Simulation summary

| Compound | Space group | Case | Functional | Remark | Result |
|---|---|---|---|---|---|
| tungsten vanadium titanium carbide WVTiC$_{3}$ | P$\bar{6}$ | - | LDA | - | magnetic moment 0.00 μ_B/atom |
| CdGaSbSe | R3m | - | r²SCAN | - | cell volume per atom 28.8 A^3/atom |
| L12 PdCu$_{3}$ | Pm$\bar{3}$m | at 4.5 gigapascals | r2SCAN-L | - | average DOS within approximately ±0.2 eV of the Fermi level 0.376 states/eV per atom; avg. Fermi velocity v$_{F}$ 7.034 10⁵ m/s |
| Mg5SSeTe3 | R3m | - | GW (G0W0@PBEsol) | - | calculated direct gap E$_{g}$,dir 2.808 eV |
| lanthanum indium sulfide LaInS$_{2}$ | R$\bar{3}$m | - | LDA | doubtful: it includes the strain energy of another functional's geometry | E$_{form}$ -1.45 eV per atom |
| ordered Zn$_{1.5}$Cd$_{0.5}$InPN$_{4}$ | P1 | - | HISS | - | calculated direct gap E$_{g}$,dir 3.318 eV |
| magnesium iridium platinum silicide Mg$_{4}$IrPtSi$_{2}$ | P$\bar{6}$m2 | cell parameters taken from Mg$_{4}$IrPtAl$_{2}$ | vdW-DF-cx | - | average DOS within approximately ±0.2 eV of the Fermi level 0.160 states/eV per atom |
| infinite-layer SrCuO2 | P4/mmm | +2.25% uniaxial strain along [100] | HSE | - | cell volume per atom 13.3 A^3/atom |